First-principles data

Crystal; Space group; observed; Method; Calculated band gap [eV]
Ag2HgGeSeS3; Cm; -; HSE06 hybrid DFT; 1.06
Mg8(TeO4)(SO4)7; Cmm2; -; r2SCAN0; 6.78
Ca2MgN2; Cmc21; -; HSE06 hybrid DFT; 2.54
Ba2WO2N2; Pnma; -; r2SCAN meta-GGA; 3.11
LiCd2AlTe4; I-4; -; HSE06 hybrid DFT; 2.30
PtBr2F2; P21/c; -; HSE06 hybrid DFT; 2.53
Lu6Sc5AlO18; Cm; -; r2SCAN0; 5.80
YNi2; P6/mmm; -; DFT-LDA; 0.00
ScB3C3; R-3c; -; HSE06 hybrid DFT; 0.00
CuPt-ordered InGaAs2; R3m; Ga0.5In0.5As (alloy): band gap = 0.8 eV (polycrystal, 100 K, direct, n = 5e16 to 2.5e18 cm-3, photoconductivity); r2SCAN+rVV10; 0.16
L10 CuAu; P4/mmm; -; r2SCAN meta-GGA; 0.00
Ba6SrPtSn8O24; Amm2; -; r2SCANh; 1.65
CaMg15Ge16AsN31; P1; -; r2SCAN meta-GGA; 2.51
La5Y3O12; P3m1; -; HSE06 hybrid DFT; 5.38
K8Ag8Mg8HfSn7O32; P1; -; HSE06 hybrid DFT; 2.94
Be(HCO3)2; C2/c; -; HSE06 hybrid DFT; 7.81
Ca3AgAlAs2Se2; Cc; -; HSE06 hybrid DFT; 2.29
GeSbTe2I; P321; -; HSE06 hybrid DFT; 1.03
BiSc2ZrS2; P-3m1; -; r2SCAN meta-GGA; 0.00
Na2SrGeSb2(PO4)6; C2/c; -; r2SCAN meta-GGA; 3.94
CsAsSe2; C2/c; -; DD-r2SCANH with spin-orbit coupling; 3.21
Na3C2As; P3m1; -; r2SCAN meta-GGA; 0.00
Ca23ZrW7PoO48; P-1; -; r2SCANh; 1.96
As2O3; Pna21; As2O3 (phase not stated): band gap = 4.0 eV (approximate value); HSE06 hybrid DFT; 5.31